Ag₂NbO₃ in P2₁/c
functional: r²SCAN+rVV10
formation energy per atom: -1.8 eV/atom

TaV₂C₂ in C2/m
functional: r²SCAN
formation energy per atom: -0.6 eV/atom

Co₃Ir₄Sb in P4/mmm
functional: r²SCAN
formation energy per atom: 0.1 eV/atom

Ta4CoC2 in Cmcm
functional: r²SCAN
formation energy per atom: -0.6 eV/atom

YAu₃P₂ in Cmcm
functional: r²SCAN+rVV10
formation energy per atom: -0.6 eV/atom

GaNbSbO₅ in P1̄
functional: r²SCAN+rVV10
formation energy per atom: -2.2 eV/atom

Zr₆Si in I4/mcm
functional: r²SCAN
formation energy per atom: -0.3 eV/atom

La4NiSb5 in P63/mmc
functional: r²SCAN+rVV10
formation energy per atom: -1.1 eV/atom